Simulation summary

At the GGA-PBEsol level, orthorhombic RbLiTa2O6 (Pmm2) shows a modulus of rigidity (Hill average) of 91.82 GPa, a Hill-averaged Young's modulus of 232.4 GPa, a polycrystalline Poisson's ratio ν (Hill average) of 0.266, a speed of sound (longitudinal, polycrystalline) of 6.338 km s⁻¹ and a transverse wave speed cT in a polycrystalline solid of 3.581 km s⁻¹.